Computed values

Formula  Space group  Case  Theory  Remark  Result
periclase (magnesia)  -  complex of scandium at the magnesium position and boron at the magnesium position, charge +2, Cs symmetry, local vibrational mode: the 3rd highest of 4, mostly of atoms other than the defect's B  r²SCAN  its lab check passed, but had no case like this  harmonic vibrational wavenumber 860 1/cm; harmonic LVM frequency for ¹⁰B instead of ¹¹B at the defect B site 862 1/cm
pristine Ta-terminated θ-TaN (0001) surface  -  ordered monolayer of the phosphonic acid C12H27O3P (R-PO(OH)2 → RPO3H* + ½ H2, R = dodecyl)  r2SCAN+rVV10 on rev-vdW-DF2 geometries  not checked against measurements; the uncoated surface has a lower, rebuilt form; a small difference, which magnifies errors; at one density or more, a head's P has sunk onto the metal, so it's no plain phosphonate; at one density or more, a packing with broken molecules is lower, so the layer may not last; at one density or more, a proton has passed between the heads, so the equation gives their average form; at one density or more, a packing that reacted further is lower, so the layer may not last  reaction energy ΔE<sub>r</sub> per molecule inserted into the monolayer (from 3.36 to 3.84 molecules/nm², negative if downhill) -6.9 eV
amorphous In-Ga-Zn-O (In:Ga:Zn = 3:2:1)  -  O atom (neighbours In at 2.09 Å (which has 6 O), In at 2.12 Å (6 O), In at 2.32 Å (6 O), In at 2.33 Å (5 O)), defect-free, melt-quenched sample 8, broadened by 1 eV, energy scale aligned to the experimental peak of ZnO  r2SCAN with a full core hole  not checked against measurements; a learned potential made the glass  maximum cross-section σ<sub>max</sub> of the 1st of 3 O K-edge absorption peaks 1.07 Mb; O K-edge XAS intensity at the top of peak 2 of 3 (as a cross section) 0.78 Mb; absolute height of the 3rd of 3 oxygen K-edge absorption peaks 0.35 Mb
amorphous InGaZnO<sub>4</sub> cooled from the melt at 3 K/ps  -  O atom (bonded to 2 In and 2 Zn; 3.27 Å from the defect) at an O vacancy (charge +2; the missing O was bonded to 2 Ga and 2 Zn; nearest metals Ga at 2.1 Å, Zn at 2.2 Å, Zn at 2.3 Å, Ga at 2.4 Å and In at 3.4 Å)  r²SCAN  not checked against measurements; a learned potential made the glass; without the cell's charged background, about 0.2 eV higher per unit of positive charge; with the core hole its sign may differ  O 1s BE shift (initial state only) vs. mean O BE of the defect-free film -0.08 eV; initial-state contribution to the O 1s binding energy shift, referenced to the same atom with no defect present 0.17 eV
2H-molybdenum disulphide  P6<sub>3</sub>/mmc, No. 194  complex of carbon at the sulfur position and carbon at the sulfur position, 2H polytype, at the measured lattice, charge 0, D3h symmetry, local vibrational mode: the 3rd highest of 5, shared by the defect's C and C, 2-fold degenerate  r²SCAN  -  harmonic vibrational wavenumber 628 1/cm; ω<sub>harm</sub> (reduced displacement set for functional comparison) 630 1/cm; harmonic wavenumber for ¹²C → ¹³C isotopic substitution at both C sites of the defect 604 1/cm
As<sub>2</sub>Se<sub>3</sub> glass  -  one triplet O2 molecule, energetically preferred site in one glass model, centered 2.8 Å from the nearest atom of the unperturbed network, closest approach O–As at 3.00 Å  r2SCAN on r2SCAN+rVV10 geometries  not checked against measurements; a learned potential made the glass; the search can miss sites where the gas takes an electron or reacts  ΔE<sub>sol</sub> (free gas → dissolved state, negative if exothermic) 0.08 eV
the reaction Ni(tmeda)Cl2* → NiCl2* + tmeda* on Ni/Si-terminated NiSi(111) precovered with 2.6 Si per nm²  -  1.54 nm² cell, tmeda: tetramethylethylenediamine  harmonic transition-state theory on rev-vdW-DF2  this method missed its lab check on clean surfaces' barriers; an adsorbed state may be short-lived; the saddle has no imaginary mode on a rigid slab; the surface itself rearranges; DFT didn't follow the whole path; may be too fast, as any rise to the separated fragments isn't counted; further bonds break past the saddle  log10(k<sub>1</sub>/s⁻¹), forward step, T = 200 °C 6.2; log10(k<sub>1</sub>/s⁻¹), forward step, T = 300 °C 7.4; log10(k<sub>1</sub>/s⁻¹), forward step, T = 400 °C 8.3
conversion of adsorbed Rh(CH<sub>2</sub>CHCH<sub>2</sub>)(CO)<sub>2</sub> and adsorbed hydrogen into adsorbed Rh(CO)<sub>2</sub> and adsorbed CH<sub>3</sub>CHCH<sub>2</sub> on Rh(100)  -  -  optB88-vdW//rev-vdW-DF2  this method puts whole depositions too far uphill  ΔE of reaction with adsorbates at infinite separation -0.10 eV
P on Si's site with added H near the interface of nitrided SiO2 on the polar faces of 4H-SiC  -  3.3 Å into the 4H-SiC from interface 1 (4H-SiC Si face (0001), SiO<sub>2</sub> nitrided)  HSE06  one site in one model; the passivant doesn't stay bonded at the defect; not checked against measurements  binding energy of H (positive for bound) referenced to the H interstitial 4.9 Å deep in 4H-SiC, E<sub>F</sub> at midgap of 4H-SiC 0.66 eV; binding energy (positive if bound) relative to interstitial H 4.9 Å into the 4H-SiC, Fermi level at the CBM of 4H-SiC 0.94 eV
SiGe etching by aqueous OH⁻ plus N(CH<sub>3</sub>)<sub>4</sub>⁺ (cluster SiH(GeH<sub>3</sub>)<sub>2</sub>-GeH<sub>3</sub>, Si-Ge bond broken)  -  associative reaction path, 1 M etchant as a preformed complex, 3 added explicit waters  B3LYP-D4/C-PCM  this method missed its lab check; ωB97M-V's barriers for Ge and SiGe are far above those from measured etch rates  G(top) − G(bottom) at 25 °C for the two points that set the ωB97M-V barrier 60.5 kJ mol⁻¹
surface reaction of adsorbed MoF<sub>5</sub> with adsorbed Si, giving adsorbed MoF<sub>4</sub> and SiF, on the mixed Mo/Si-terminated (110) face of tetragonal MoSi<sub>2</sub>  -  -  optB88-vdW//rev-vdW-DF2  the same calculation in rev-vdW-DF2 missed its lab check; a much lower path may exist  transition-state energy relative to the separately adsorbed reactants 1.14 eV
regular Al-O bond near the interface of Al<sub>2</sub>SiO<sub>5</sub> on GaN(0001)  -  1.1 Å into the amorphous Al2SiO5 from interface 2, the N face, (000-1), of GaN against Al2SiO5, total charge 0, reaction: Al-O + H2 → Al-H + H-O  r2SCAN+rVV10  one path at one site in one model; the bonds that change differ from those named; the products have a lower arrangement; not checked against measurements  final-state energy, E<sub>FS</sub>, with the bare neutral site and H<sub>2</sub> in the gas phase as the energy zero 2.03 eV